First-principles data

1. C10H14F6N2O4V2 [P-1]: r2SCAN+rVV10 average spin moment per V atom including induced moments 1 μ_B
2. CrMnFeGa [I-4m2]: DFT (r2SCAN) average spin moment per Cr atom including induced moments 3.32 μ_B, average spin moment per Mn atom including induced moments 3.19 μ_B, average spin moment per Fe atom including induced moments 2.3 μ_B
3. Rb₂CuBrCl₃ [Aea2]: r2SCAN+U+rVV10 average spin moment per Cu atom including induced moments 1 μ_B
4. CoW(PO₄)₂ [P2₁/m]: r2SCAN+U average spin moment per Co atom including induced moments 3 μ_B, average spin moment per W atom including induced moments 2 μ_B
5. CoBr₂·2H₂O [C2/m]: r2SCAN+U+rVV10 average spin moment per Co atom including induced moments 3 μ_B
6. MoCrRhIr [Pmmm]: DFT (r2SCAN) average spin moment per Cr atom including induced moments 1.58 μ_B
7. KCrS₂ [R3̄m]: DFT (r2SCAN) average spin moment per Cr atom including induced moments 3 μ_B
8. Sr₂CoRhO₆ [C2/m]: DFT (r2SCAN) average spin moment per Co atom including induced moments 5.98 μ_B
9. RbTlFe₂Br₈ [P1̄]: r2SCAN+U+rVV10 average spin moment per Fe atom including induced moments 5 μ_B
10. NiVAsO6 [P-31c]: r2SCAN+U average spin moment per Ni atom including induced moments 2 μ_B
11. MFM-300(V(IV)) (C₁₆H₆O₁₀V₂): r2SCAN+rVV10 average spin moment per V atom including induced moments 1 μ_B
12. CrSe₃ [P2₁/m]: r2SCAN+rVV10 average spin moment per Cr atom including induced moments 2 μ_B
13. Li4FeSi2O7 [Cc]: r2SCAN+U average spin moment per Fe atom including induced moments 4 μ_B
14. Na2Tl2MnO6 [C2/m]: DFT (r2SCAN) average spin moment per Mn atom including induced moments 2.96 μ_B
15. CuC₁₀N₃H₉Cl₂ [C2]: r2SCAN+rVV10 average spin moment per Cu atom including induced moments 1 μ_B
16. LaYGaSn [Amm2]: DFT (r2SCAN) average spin moment per La atom including induced moments 0.27 μ_B, average spin moment per Y atom including induced moments 0.40 μ_B
17. PdIr₂F₉ [P321]: DFT (r2SCAN) average spin moment per Pd atom including induced moments 1.81 μ_B, average spin moment per Ir atom including induced moments 0.59 μ_B
18. NaNiP₃O₉ [R3]: r2SCAN+U average spin moment per Ni atom including induced moments 2 μ_B
19. RbKCrO₃ [P1̄]: r2SCAN+U average spin moment per Cr atom including induced moments 2 μ_B
20. Sr₃LuCrO₆ [R3̄c]: r2SCAN+U average spin moment per Cr atom including induced moments 3 μ_B
21. SrMnCoP₂ [I4̄m2]: DFT (r2SCAN) average spin moment per Mn atom including induced moments 3.21 μ_B, average spin moment per Co atom including induced moments 1.29 μ_B
22. Sr₃Sn₂MoO₉ [C2/m]: r2SCAN+U average spin moment per Mo atom including induced moments 2 μ_B
23. Sr2CrSbO6 [C2/m]: r2SCAN+U average spin moment per Cr atom including induced moments 3 μ_B
24. V₃Mn₂Ni [P4/mmm]: DFT (r2SCAN) (remark: may be wrong, to judge by measurements) average spin moment per Mn atom including induced moments 2.44 μ_B